Calculations on the reaction Hf(NMe2)4 → Hf(NMe2)3* + NMe2* (Hf(NMe2)4 = tetrakis(dimethylamido)hafnium) at a full inhibitor layer of acetic acid (bound by AcOH → C2H3O2* + ½ H2; 6.7 per nm²), less one molecule per cell, on bare Cu(111) (1.48 nm² cell) with r2SCAN+rVV10 (remark: not checked against measurements; the inhibitors move aside, over an unknown barrier) yield a transition-state level, with the zero of energy at the separated reactants of -0.21 eV, a reaction barrier from the adsorbed state of 0.68 eV and a reaction energy from the separated reactants to the adsorbed products of -0.49 eV.
With r2SCAN+rVV10, we obtain for the reaction [C6H17N2Si]* + Mo(C6H6)2 → [C6H17N2Si]Mo(C6H6)* + C6H6 at a full inhibitor layer of bis(dimethylamino)dimethylsilane (bound by SiMe2(NMe2)2 → SiC6H17N2* + ½ H2; 2.0 per nm²) on clean molybdenum (110) surface (lateral cell area: 1.54 nm²) (remark: not checked against measurements; a spectator ligand has slipped on or left its metal; a structure isn't fully relaxed; from a constrained structure, not a true saddle) a transition-state level, with the zero of energy at the separated reactants of 1.94 eV.
With HSE06-D3(BJ)//r2SCAN+rVV10, we obtain for the reaction O-H* + Ru(tmm)(CO)3 → O-Ru(CO)3(tmm·H)* (Ru(tmm)(CO)3 = tricarbonyl(trimethylenemethane)ruthenium) at a full inhibitor layer of acetic acid (bound by AcOH + OH* → C2H3O2* + H2O; 3.4 per nm²), less one molecule per cell, on amorphous SiO2 with 4.1 OH per nm² (1.45 nm² cell) (remark: not checked against measurements; one patch of a glass that a learned potential made; the slab has a lower form) a transition-state level, with the zero of energy at the separated reactants of 0.77 eV, a reaction barrier from the adsorbed state of 1.42 eV, a shift of the transition-state energy by the inhibitor, inhibited less uninhibited surface, each at its best site of 0.65 eV and a reaction energy from the separated reactants to the adsorbed products of -0.39 eV.
Calculations on the reaction HfCp(NMe2)3 → C11H22HfN3* + H* (by C-H scission; HfCp(NMe2)3 = (cyclopentadienyl)tris(dimethylamido)hafnium) at a full inhibitor layer of benzenethiol (bound by PhSH → C6H5* + S* + ½ H2; 1.9 per nm²), less one molecule per cell, on clean ruthenium (0001) surface (lateral cell area: 1.57 nm²) with optB88-vdW//r2SCAN+rVV10 (remark: not checked against measurements) yield a transition-state level, with the zero of energy at the separated reactants of -1.10 eV, a reaction barrier from the adsorbed state of 0.71 eV, a shift of the transition-state energy by the inhibitor, inhibited less uninhibited surface, each at its best site of 1.07 eV and a reaction energy from the separated reactants to the adsorbed products of -1.85 eV.
With rev-vdW-DF2//r2SCAN+rVV10, we obtain for the reaction O-[C4H12NSi]* + MoOCl4 → O-MoCl4(O[C4H12NSi])* at a full inhibitor layer of bis(dimethylamino)dimethylsilane (bound by SiMe2(NMe2)2 + H* → SiC4H12N* + C2H7N; 1.8 per nm²) on OH-terminated amorphous Al2O3 (7.2 OH nm⁻²) (lateral cell area: 1.11 nm²) (remark: not checked against measurements; from a constrained structure, not a true saddle; one patch of a glass that a learned potential made; the slab has a lower form) a transition-state level, with the zero of energy at the separated reactants of 0.79 eV and a reaction barrier from the adsorbed state of 1.46 eV.
With optB88-vdW//r2SCAN+rVV10, we obtain for the reaction [C6H5N]H* + Hf(NMe2)4 → [C6H5N]Hf(NMe2)3* + HNMe2 (Hf(NMe2)4 = tetrakis(dimethylamido)hafnium) at a full inhibitor layer of aniline (bound by aniline + OH* → C6H6N* + H2O; 3.6 per nm²) on Co native oxide surface model: wurtzite CoO(0001), 5.7 OH/nm², all bridging (lateral cell area: 1.40 nm²) (remark: not checked against measurements; this method nearly closes the oxide's gap) a transition-state level, with the zero of energy at the separated reactants of 1.37 eV, a reaction barrier from the adsorbed state of 2.40 eV, a reaction energy from the separated reactants to the adsorbed products of 1.39 eV and a reaction energy including product desorption, relative to the separated reactants of 1.06 eV.
With r2SCAN+rVV10, we obtain for the reaction Si-O + H2O → Si-OH + H-O of one molecule with one Si-O bond in amorphous Hf2Si2O5N2 (mean over 3 typical bonds) (remark: barely checked against measurements; a learned potential made the glass; probably about 0.2 eV too low, to judge by coupled cluster on molecules; the search is unsure in glasses with a metal; at some sites the attacked bond doesn't fully break; a higher saddle may lie on the way; at some sites a higher saddle may lie on the way) a relative TS energy ΔE_TS (w.r.t. the gas-phase reactant and guest-free glass) of 1.68 eV.
Calculations on the reaction O-H* + HfCp(NMe2)3 → O-Hf(C5H5)(NMe2)2* + HNMe2 (HfCp(NMe2)3 = (cyclopentadienyl)tris(dimethylamido)hafnium) at a full inhibitor layer of ethanethiol (bound by EtSH + OH* → C2H5S* + H2O; 3.3 per nm²), less one molecule per cell, on OH-terminated amorphous HfO2 (6.7 OH nm⁻²) (lateral cell area: 1.19 nm²) with HSE06-D3(BJ)//r2SCAN+rVV10 (remark: not checked against measurements; a lower path may exist; one patch of a glass that a learned potential made) yield a transition-state level, with the zero of energy at the separated reactants of 0.00 eV, a reaction barrier from the adsorbed state of 1.46 eV and a shift of the transition-state energy by the inhibitor, inhibited less uninhibited surface, each at its best site of 1.74 eV.
With optB88-vdW//r2SCAN+rVV10, we obtain for the reaction O-H* + Ru(tmm)(CO)3 → O-Ru(CO)3(tmm·H)* (Ru(tmm)(CO)3 = tricarbonyl(trimethylenemethane)ruthenium) at a full inhibitor layer of 3-hexyne (bound by hexyne + H* → C6H11*; 2.7 per nm²), less one molecule per cell, on model native oxide of Mo: a-MoO3, 4.1 OH nm⁻² (lateral cell area: 1.46 nm²) (remark: not checked against measurements; a surface atom is drawn up, over an unknown barrier; an unconfirmed saddle; one patch of a glass that a learned potential made) a transition-state level, with the zero of energy at the separated reactants of 0.70 eV, a reaction barrier from the adsorbed state of 1.75 eV and a shift of the transition-state energy by the inhibitor, inhibited less uninhibited surface, each at its best site of 0.70 eV.
Calculations on the reaction O-H* + MoCp2H2 → O-MoH2(C5H5)* + CpH (MoCp2H2 = bis(cyclopentadienyl)dihydridomolybdenum) on hydroxylated monoclinic ZrO2 (-111) surface with a bridging OH density of 4.5 nm⁻² (lateral cell area: 1.33 nm²) with optB88-vdW//r2SCAN+rVV10 (remark: r2SCAN+rVV10 missed its lab check on barriers) yield a transition-state level, with the zero of energy at the separated reactants of 0.45 eV.
With HSE06-D3(BJ)//r2SCAN+rVV10, we obtain for the reaction [C2H4S2]H* + MoCl5 → [C2H4S2]MoCl4* + HCl at a full inhibitor layer of 1,2-ethanedithiol (bound by ethanedithiol + NH2* → C2H5S2* + NH3; 3.4 per nm²), less one molecule per cell, on a-Si3N4 with 4.3 NH2/nm² and 4.3 NH/nm² (lateral cell area: 1.16 nm²) (remark: not checked against measurements; its edge-sharing tetrahedra may be unusually reactive; one patch of a glass that a learned potential made; the reference layer relaxed to a lower form; the slab has a lower form) a transition-state level, with the zero of energy at the separated reactants of -0.59 eV, a reaction barrier from the adsorbed state of 0.84 eV, a reaction energy from the separated reactants to the adsorbed products of -1.21 eV and a reaction energy including product desorption, relative to the separated reactants of -0.96 eV.
Calculations on the reaction MoF6 → MoF5* + F* at a full inhibitor layer of butylphosphonic acid (bound by BuPO3H2 → PC4H10O3* + ½ H2; 5.6 per nm²) on bare TiN(100) (1.78 nm² cell) with optB88-vdW//r2SCAN+rVV10 (remark: not checked against measurements; from a constrained structure, not a true saddle; its electronic state is in doubt) yield a transition-state level, with the zero of energy at the separated reactants of 5.47 eV and a shift of the transition-state energy by the inhibitor, inhibited less uninhibited surface, each at its best site of 9.43 eV.
With r2SCAN+rVV10, we obtain for the reaction Mo(NMe2)4 → Mo(NMe2)3* + NMe2* (Mo(NMe2)4 = tetrakis(dimethylamido)molybdenum) at a full inhibitor layer of bis(dimethylamino)dimethylsilane (bound by SiMe2(NMe2)2 → SiC4H12N* + C2H6N*; 1.3 per nm²), less one molecule per cell, on clean tungsten (110) surface (lateral cell area: 1.48 nm²) (remark: not checked against measurements; the inhibitors move aside, over an unknown barrier) a transition-state level, with the zero of energy at the separated reactants of -3.03 eV, a reaction barrier from the adsorbed state of 0.26 eV, a shift of the transition-state energy by the inhibitor, inhibited less uninhibited surface, each at its best site of 1.78 eV and a reaction energy from the separated reactants to the adsorbed products of -3.69 eV.
Calculations on the reaction O-[C3H9Si]* + HfCl4 → O-HfCl3* + [C3H9Si]Cl at a full inhibitor layer of (dimethylamino)trimethylsilane (bound by SiMe3(NMe2) + H* → SiC3H9* + C2H7N; 3.4 per nm²) on OH-terminated amorphous TiO2 (4.1 OH nm⁻²) (lateral cell area: 1.46 nm²) with r2SCAN+rVV10 (remark: not checked against measurements; one patch of a glass that a learned potential made; the top may be a constrained point on the way into the layer) yield a transition-state level, with the zero of energy at the separated reactants of -0.02 eV.
With r2SCAN on r2SCAN+rVV10 geometries, we obtain for the reaction Si-O + NH3 → Si-NH2 + H-O of one molecule with one Si-O bond in organosilicate glass (SiCOH) with 25% of its bridges as Si-CH2-Si (Si32C16O48H32 model) (attack at the Si of one SiO4 unit, 1.62 Å bond picked for low final-state energy, leaving O shared by 2 Si with a bridging angle of 131°) (remark: barely checked against measurements; the glass is a bond-switching model; probably about 0.2 eV too low, to judge by coupled cluster on molecules) a relative TS energy ΔE_TS (w.r.t. the gas-phase reactant and guest-free glass) of 2.67 eV and a transition-state energy above the molecule's lowest state beside the bond of 2.94 eV.
With optB88-vdW//r2SCAN+rVV10, we obtain for the reaction Ru(tmm)(CO)3 → Ru(tmm)(CO)2* + CO (Ru(tmm)(CO)3 = tricarbonyl(trimethylenemethane)ruthenium) at a full inhibitor layer of butylphosphonic acid (bound by BuPO3H2 + OH* → PC4H10O3* + H2O; 1.4 per nm²) on amorphous WO3 with 4.1 OH per nm² (a model of tungsten's native oxide) (1.46 nm² cell) (remark: not checked against measurements; an unconfirmed saddle; one patch of a glass that a learned potential made) a transition-state level, with the zero of energy at the separated reactants of 0.72 eV, a reaction barrier from the adsorbed state of 1.68 eV and a shift of the transition-state energy by the inhibitor, inhibited less uninhibited surface, each at its best site of -0.02 eV.
Calculations on the reaction Hf(NMe2)4 → C8H23HfN4* + H* (by C-H scission; Hf(NMe2)4 = tetrakis(dimethylamido)hafnium) at a full inhibitor layer of ethanol (bound by EtOH → C2H5O* + ½ H2; 4.2 per nm²) on clean platinum (111) surface (lateral cell area: 1.67 nm²) with r2SCAN+rVV10 (remark: not checked against measurements; from a constrained structure, not a true saddle; the reference layer relaxed to a lower form) yield a transition-state level, with the zero of energy at the separated reactants of -0.92 eV and a shift of the transition-state energy by the inhibitor, inhibited less uninhibited surface, each at its best site of 2.60 eV.
Calculations on the reaction Si-O + H2 → Si-H + H-O of one molecule with one Si-O bond in Si27C18O45H54 model of organosilicate glass (SiCOH) with a methyl-to-silicon ratio of 2:3 (mean value for 3 representative bonds) with rev-vdW-DF2 on r2SCAN+rVV10 geometries (remark: barely checked against measurements; the glass is a bond-switching model; probably about 0.2 eV too low, to judge by coupled cluster on molecules) yield a relative TS energy ΔE_TS (w.r.t. the gas-phase reactant and guest-free glass) of 2.62 eV and a transition-state energy above the molecule's lowest state beside the bond of 2.71 eV.
With r2SCAN+rVV10, we obtain for the reaction Si-Si + H2O → Si-OH + H-Si of one molecule with one Si-Si bond in a-Si:H supercell of composition H12Si108 (hydrogen atomic fraction 10%) (at one 2.43 Å bond picked for a low transition state and for a low product, with the attacked Si bonded to 4 Si, and the leaving Si to 4 Si at angles of 62°, 91° and 119° to the bond) (remark: barely checked against measurements; a learned potential made the glass; some cells of the glass have a lower form; probably about 0.2 eV too low, to judge by coupled cluster on molecules; the highest of 2 saddles) a relative TS energy ΔE_TS (w.r.t. the gas-phase reactant and guest-free glass) of 0.68 eV.
Calculations on the reaction Si-C + H2 → Si-H + H-C of one molecule with one Si-C bond in a-SiBCN containing 8 at.% H (Si28B24N54C8H10 cell) (single typical site: bond length 1.9 Å, Si under attack with 3 N and 1 C neighbors, departing C with 2 B and 2 Si neighbors and angles to the bond of 99°, 107° and 119°) with PBE0-D3(BJ) on r2SCAN+rVV10 geometries (remark: barely checked against measurements; the glass is a bond-switching model; other bonds change too; this glass's gap and easiest reactions may be those of defects; probably about 0.2 eV too low, to judge by coupled cluster on molecules) yield a relative TS energy ΔE_TS (w.r.t. the gas-phase reactant and guest-free glass) of 3.34 eV and a transition-state energy above the molecule's lowest state beside the bond of 3.55 eV.
With r2SCAN+rVV10, we obtain for the etch step Cl(g) → Cl (on the site's own Si), with the surface's Si-Si and Si-Si (the named bond) parted (the first reaction of Cl• near the Si-Si back bond of (*Si)2SiCl2; once the site has reacted with 1 Cl2) on Si(111) covered by 1 ML Cl (one per top Si atom) (lateral cell area of 1.15 nm²) (remark: this method missed its lab check on barriers; an adsorbed atom starts beneath the surface; another bond may react more easily; includes the strain of a crowded layer; semilocal DFT tends to lower or remove radicals' barriers; without the halogen atom's spin-orbit coupling) a relative energy of the transition state, with the separated reactants as zero of -0.11 eV.
Calculations on the reaction Ta-O + H2 → Ta-H + H-O of one molecule with one Ta-O bond in amorphous Ta2O5 (at one 2.05 Å bond picked as typical, with the attacked Ta bonded to 6 O, and the leaving O to 3 Ta at angles of 108° and 124° to the bond) with r2SCAN on r2SCAN+rVV10 geometries (remark: barely checked against measurements; a learned potential made the glass; probably about 0.2 eV too low, to judge by coupled cluster on molecules; the search is unsure in glasses with a metal; reducing the cations instead may be far more favourable; the attacked bond doesn't fully break; a higher saddle may lie on the way) yield a relative TS energy ΔE_TS (w.r.t. the gas-phase reactant and guest-free glass) of 2.00 eV and a transition-state energy above the molecule's lowest state beside the bond of 1.33 eV.